At the DFT-r2SCAN level, intermetallic TaPt3 in P-6m2, hexagonal shows an energy of formation of -0.36 eV/atom.

At the PET-OMat-S (machine-learned potential) level, intermetallic HfTi6In in P-6m2, hexagonal shows a shear modulus (Hill average) of 21.95 GPa, a Young's modulus (Hill average) of 61.14 GPa, an elastic constant C11 of 125.2 GPa, an elastic constant C12 of 88.83 GPa, an elastic constant C13 of 70.78 GPa and an elastic constant C33 of 142.8 GPa.

At the revTPSS level, Cd2S2SeTeZn2 in C2, monoclinic (superlattice period 1 + 1) (remark: doubtful: it includes the strain energy of another functional's geometry) shows an energy of formation of -0.53 eV/atom.

At the PET-OMat-S (machine-learned potential) level, intermetallic TaNbCo3Ru in P2/c, monoclinic (superlattice period 2 + 2) shows a volume of 13.4 Å³/atom.